α-Al2O3 [R-3c], Y_Al–Zn_Al, charge +2, spin 3/2, about C1 symmetry, nucleus: O with 4 Al at 1.88 to 2.04 Å, 2.45 Å from the atom with the most spin
functional: hybrid DFT (HSE06)
remark: the ground state is unsure
isotropic part of the ¹⁷O hyperfine tensor: -7.34 MHz
axial component of the ¹⁷O hyperfine tensor, (A∥ − A_iso)/2: -8.55 MHz
eQV_zz/h at the ¹⁷O nucleus: -1.20 MHz
η_EFG: 0.77
site spin magnetisation (Voronoi-cell integration): 0.147 electrons
s-projected spin magnetization within the atom's PAW sphere: 0.004 electrons

monoclinic ZrO2, Mn_Zr defect, charge +2, spin 1/2, about C1 symmetry, nucleus: O with 1 Mn at 1.87 Å and 2 Zr at 2.10 Å, 1.87 Å from the atom with the most spin
functional: r2SCAN on HSE06 geometries
remark: the ground state is unsure; may be spin-contaminated; in a test radical the isotropic part was over 25% off the all-electron value
isotropic part of the ¹⁷O hyperfine tensor: -1.17 MHz
axial component of the ¹⁷O hyperfine tensor, (A∥ − A_iso)/2: 10.8 MHz

monoclinic Ga2O3, Al_Ga–Mg_Ga, charge +1, spin 1, on the Ga site with 6 O at a mean 2.00 Å and the Ga site with 6 O at a mean 2.00 Å, about C1 symmetry, nucleus: O with 2 Ga at 1.92 to 2.11 Å and 1 Mg at 2.14 Å, with the most spin
functional: PBEsol on HSE06 geometries
isotropic part of the ¹⁷O hyperfine tensor: -11.5 MHz
axial component of the ¹⁷O hyperfine tensor, (A∥ − A_iso)/2: -41.0 MHz
eQV_zz/h at the ¹⁷O nucleus: -7.01 MHz
site spin magnetisation (Voronoi-cell integration): 0.564 electrons

HfO2 [Pca21], W_Hf defect, charge -1, spin 3/2, about C1 symmetry, nucleus: O with 2 Hf at 2.09 to 2.11 Å and 1 W at 2.13 Å, 2.13 Å from the atom with the most spin
functional: PBEsol on HSE06 geometries
remark: the electron may be partly the host's own
isotropic part of the ¹⁷O hyperfine tensor: 1.82 MHz
axial component of the ¹⁷O hyperfine tensor, (A∥ − A_iso)/2: 1.52 MHz
eQV_zz/h at the ¹⁷O nucleus: 1.97 MHz
site spin magnetisation (Voronoi-cell integration): 0.098 electrons

HfZrO4 [Pc], Si on Hf's site next to interstitial O, polar orthorhombic phase, Hf and Zr in alternate (001) planes, charge -1, spin 1/2, about C1 symmetry, nucleus: O with 1 Si at 1.76 Å, 1 Hf at 2.18 Å and 1 Zr at 2.37 Å, 2.49 Å from the atom with the most spin
functional: r2SCAN on HSE06 geometries
remark: this charge is never the stable one; in a test radical the isotropic part was over 25% off the all-electron value
isotropic part of the ¹⁷O hyperfine tensor: -13.7 MHz
axial component of the ¹⁷O hyperfine tensor, (A∥ − A_iso)/2: -7.51 MHz